DFT results

In1 N4 Sc3 (Pm-3m, No. 221), [111] axis strained uniaxially by -2%
functional: GGA-PBEsol
atomic volume: 11.4 Å³/atom

Br4 Cl4 Cs1 Fr3 (Amm2, No. 38)
functional: DSH
calculated direct gap E_g,dir: 5.507 eV

Pt1 Si2 (Pnnm, No. 58)
functional: GGA-PBEsol
Θ_D (elastic): 377.8 K

KSnBr3 (R3c)
functional: r²SCAN0
calculated band gap: 4.14 eV

Cu1 Ir1 Pt4 (I422, No. 97)
functional: PET-OMat-S (machine-learned potential)
remark: without LO-TO splitting
top zone-centre optical mode: 314 cm⁻¹

N4 Ti1 V1 Zr2 (P3m1, No. 156), cell parameters taken from Zr2TiNbN4
functional: GGA-PBEsol
phonon-limited basal-plane resistivity at room temperature: 151.7 μΩ-cm
phonon-limited resistivity along the c axis at room temperature: 38.67 μΩ-cm
EPC constant λ: 0.740
mean free path l_e of conduction electrons at room temperature: 2.062 nm

CdHgZn2S4 (Cm), -0.75% uniaxial strain along [010]
functional: r²SCAN
remark: without LO-TO splitting
top zone-centre optical mode: 318 cm⁻¹

Ag2 Pt5 (I4/mmm, No. 139)
functional: GGA-PBEsol
N(E) within ~0.2 eV of E_F: 1.205 states/eV per atom
G_VRH: 62.92 GPa
VRH-averaged elastic modulus E: 172.3 GPa
C11: 322.1 GPa
C12: 155.1 GPa
C13: 188.3 GPa

Sn3Ge11 (R3m)
functional: GGA-PBEsol
N(E) within ~0.4 eV of E_F: 0.085 states/eV per atom
G_VRH: 36.04 GPa
VRH-averaged elastic modulus E: 89.86 GPa
C11: 110.2 GPa
C12: 37.32 GPa
C13: 28.86 GPa

Ge1 Sn3 Te4 (P3m1, No. 156)
functional: LDA
N(E) within ~0.4 eV of E_F: 0.148 states/eV per atom

Ni1 P1 Ta1 (P63/mmc, No. 194), cell parameters taken from HfNiP
functional: r²SCAN
⟨d_NN⟩: 2.359 Å
average distance from the Ta site to its 12 nearest neighbors: 2.802 Å

ScGa2 (P21/m)
functional: PET-OMAD-S (machine-learned potential)
maximum zone-centre phonon frequency ω_max of the modelled cell: 264.0 cm⁻¹